According to r2SCAN meta-GGA, Ce2ReC2 in Pnma has a calculated band gap E_g of 0.00 eV. According to r2SCAN meta-GGA, monoclinic Cs3NaMg2Pb2 in Pm, monoclinic has a calculated band gap E_g of 0.24 eV. At the r2SCAN meta-GGA level, tetragonal CoRh2Ir in I-4m2, tetragonal shows a calculated band gap E_g of 0.00 eV. At the r²SCAN+rVV10 level, trigonal YMg2Sb2 in P-3m1, trigonal shows a calculated band gap E_g of 0.00 eV. According to r2SCAN meta-GGA, orthorhombic Y2Pd3Ge4 in Cmce, orthorhombic has a calculated band gap E_g of 0.00 eV. According to r²SCAN+rVV10, monoclinic La6Sb2AsTe3 in C2/m, monoclinic has a calculated band gap E_g of 0.00 eV. According to HSE06 hybrid DFT, monoclinic C2H2BF3IN in P21/c, monoclinic has a calculated band gap E_g of 3.97 eV. At the HSE06 hybrid DFT level, Rb3Ca2RhO6 in C2/m shows a calculated band gap E_g of 1.65 eV. According to r2SCAN meta-GGA, orthorhombic K2SrIn7 in Cmcm, orthorhombic has a calculated band gap E_g of 0.00 eV. According to r2SCAN meta-GGA, orthorhombic RuCuZn6 in Cmmm, orthorhombic has a calculated band gap E_g of 0.00 eV. At the HSE06 hybrid DFT level, Fr3MoH8 in I-42m shows a calculated band gap E_g of 2.74 eV. According to r²SCAN+rVV10, monoclinic Li2SnBr4 in C2/m, monoclinic has a calculated band gap E_g of 2.58 eV. According to HSE06 hybrid DFT, orthorhombic YCuSnSe3 in Cmcm, orthorhombic has a calculated band gap E_g of 1.67 eV. At the r2SCAN meta-GGA level, tetragonal Ca2Ag3ZnGa4 in P-4m2, tetragonal shows a calculated band gap E_g of 0.00 eV. At the HSE06 hybrid DFT level, trigonal AgAsSe2 in P3m1, trigonal shows a calculated band gap E_g of 0.63 eV. As measured, AgAsSe2 (rocksalt (B1), Fm-3m) has a band gap of 0.9 eV. According to HSE06 hybrid DFT, AgNO3 in R3m has a calculated band gap E_g of 3.49 eV. At the r2SCAN meta-GGA level, tetragonal IrPdAs in P4/nmm, tetragonal shows a calculated band gap E_g of 0.00 eV. At the HSE06 hybrid DFT level, rhombohedral NaPaCl6 in R-3, rhombohedral shows a calculated band gap E_g of 4.33 eV. According to r2SCAN meta-GGA, tetragonal Y7Ni16 in I-42m, tetragonal has a calculated band gap E_g of 0.00 eV. At the r²SCAN+rVV10 level, trigonal Rb3Mg2SnCl9 in P-3m1, trigonal shows a calculated band gap E_g of 3.58 eV. According to HSE06 hybrid DFT, CaZnOSe in P63mc has a calculated band gap E_g of 3.25 eV. According to HSE06 hybrid DFT, CsRbV2Br8 in R-3 has a calculated band gap E_g of 3.22 eV. At the HSE06 hybrid DFT level, P2S5 in C2/c shows a calculated band gap E_g of 2.51 eV. According to HSE06 hybrid DFT, tetragonal Cs2RbNpF8 in I-4m2, tetragonal has a calculated band gap E_g of 3.37 eV.